Crystal; Symmetry; System; Functional; Remark; Hole mass (harmonic mean over directions) [m_e]
zincblende AlP; F-43m, no. 216; at 0.5 GPa; DFT-PBEsol; -; 0.345
ordered In0.25Ga0.75P; P-4m2, no. 115; -; DFT (LDA); -; 0.181
delafossite LaCuO2; R-3m, no. 166; -; r2SCAN+D3(BJ); doubtful; 2.011
NaN3; R-3m; -; mBJ; -; 2.954
c-BN; -; +1% biaxial strain parallel to (111); GLLB-SC; -; 0.642
KO3Br; R3m, no. 160; +3.6% biaxial strain parallel to (0001); WC; -; 2.781
HInO2; Pmn2_1, no. 31; -; r2SCAN+rVV10; -; 1.096
YAlN2; P3m1, no. 156; +2% biaxial strain parallel to (0001); DFT-PBEsol; doubtful; 2.178